r2SCAN+rVV10 gives NpAsTe in I4/mmm a ΔEf of -1.13 eV/atom.
r2SCAN predicts that PdF3 in R-3 has a decomposition energy per F₂ released of 3.39 eV per molecule and a mass of F₂ liberated in step 1 per unit mass of starting material of 11.6 %.
r2SCAN gives the (011̄2) face of ilmenite magnesium metatitanate a surface energy γ of 1.34 J/m^2.
r2SCAN+U predicts that SrCaMn2O6 in P21/m has a largest atomic magnetic moment of 2.52 μB, a saturation magnetic polarisation Js of 0.00 T and an energy of the lowest non-ferromagnetic order relative to the ferromagnetic state of -39 meV per magnetic atom.
r2SCAN gives Mn₂(CN₂)S in P6̄m2 a D_calc of 3.76 g/cm³, an E_compound − E_competing phases of 46 meV per atom and a cohesive energy of the solid of 4.97 eV/atom.
r2SCAN, harmonic gives Rb₂Pd₃S₄ in Fmmm (element: Rb) a min. optical phonon freq. at Γ (DFT-r2SCAN, neg. if imag.) of 54 cm^-1, a maximum Γ-point phonon frequency ω_max (r²SCAN, no non-analytic term correction) of 356 cm^-1, an ω_min at cell-doubling q-points (r2SCAN, negative if imaginary) of 21 cm^-1, a r2SCAN most negative phonon frequency (0 if no imaginary modes) of 0 cm^-1, a phonon cutoff frequency from r2SCAN of 356 cm^-1 and a phonon DOS centroid (r2SCAN) of 174 cm^-1.
HSE06 predicts that VO2 in P21/c has a largest atomic magnetic moment of 0.77 μB, a saturation magnetic polarisation Js of 0.35 T and an energy of the lowest non-ferromagnetic order relative to the ferromagnetic state of 7 meV per magnetic atom.
PBE gives RbBiTe₂ in R3̄m a magnetization M of 0.00 Bohr magnetons per atom.